1. 4H-germanium carbide (P6<sub>3</sub>mc, hexagonal), neutral point defect V<sub>Ge</sub> (site 1 of 2), biaxial ε<sub>∥</sub> = -2% on (0001), 32 atoms/cell: HSE06+D3(BJ) (remark: doubtful) total spin magnetic moment of the cell 0.500 μB, largest local magnetic moment (spin contribution) 0.377 μB
2. NbMoAs<sub>2</sub> (P-3m1, trigonal), point defect Ge<sub>As</sub> (site 2 of 2), 1-in-16 replacement: r2SCAN meta-GGA a-axis lattice constant 6.742 Å, lattice parameter c 6.845 Å, average of the 6 shortest interatomic distances from the doping site 2.617 Å, relative change in volume per atom -0.059 %
3. GaAl6P7 (Cm), neutral P vacancy (site 6 of 7), 42-atom cell, from the pure elements: r2SCAN meta-GGA energy of formation 4.55 eV
4. Sb2Se3 (Pnma), sheet, 2 layers: HSE06 hybrid DFT conduction band minimum below the vacuum level 4.10 eV [lab value: Sb2Se3 (Pnma): electron affinity = 4.15 eV]
5. Co<sub>4</sub>IrPtNi<sub>2</sub>Si<sub>8</sub> (Cm, monoclinic): GFN1-xTB (tight binding) highest Γ-point phonon frequency of the simulation cell 406.2 1/cm, enthalpy of mixing ΔH<sub>mix</sub> from the Pm end members Co<sub>2</sub>PtNiSi<sub>4</sub> and Co<sub>2</sub>IrNiSi<sub>4</sub> -1.214 meV atom⁻¹
6. Hf<sub>2</sub>CoAuSn<sub>2</sub> (R3m, rhombohedral), (11-20) surface, 8.8 Å thick: DFT-LDA work function 4.33 eV
7. GeSi<sub>5</sub>C<sub>2</sub> (Pmm2, orthorhombic), neutral point defect V<sub>C</sub> (site 2 of 2), 32 atoms per supercell, pure elements as reference: PET-OMat-S (machine-learned potential) energy of formation 1.67 eV
8. In<sub>4</sub>GaP<sub>5</sub> (Imm2, orthorhombic), (100) surface, 6.1 Å thick: optB88-vdW VBM depth below vacuum 5.26 eV
9. anti-CdI2-type dititanium oxide, (11-20) surface, 5.9 Å thick: DFT (PBEsol) surface energy γ 2.39 J/m²
10. ferroelectric sodium nitrite, (010) surface, 13.5 Å thick: DFT (PBEsol) conduction band minimum below the vacuum level 4.36 eV
11. Si<sub>3</sub>H, 2D sheet, Br substitution at the outermost H sites: DFT-LDA calculated minimum direct band gap 1.336 eV
12. SnZnSe<sub>2</sub> (R3m, rhombohedral), 2D sheet, 3 ML: DFT-LDA (remark: doubtful) VBM depth below vacuum 4.38 eV
13. fcc lithium metal, neutral point defect B<sub>i</sub>, supercell of 36 atoms: DFT (PBEsol) N(E) within ~0.4 eV of E<sub>F</sub> 0.464 states/eV per atom
14. Re2S3Se (Pm): DFT-LDA N(E) within ~0.4 eV of E<sub>F</sub> 0.306 states/eV per atom
15. tungsten(VI) oxide (WO<sub>3</sub>) (Pmmn, orthorhombic), point defect Ta<sub>W</sub>, -1% biaxial strain in the (100) plane, 1/8 doping: HSE03 (remark: doubtful: the moment doesn't fit the electron count, so bands are partly filled on this k-mesh) calculated largest spacing between adjacent energy levels near the Fermi level 1.718 eV, calculated occupied-unoccupied gap 0.000 eV, total spin magnetic moment of the cell 0.500 μB, largest local magnetic moment (spin contribution) 0.085 μB [lab value: undoped WO3 (P21/c): band gap = 2.7 eV]
16. 4H-SiC (P63mc): DFT (PBE) calculated minimum direct band gap 3.585 eV [lab value: SiC (cubic, F-43m): smallest direct gap = 6.0 eV (300 K)]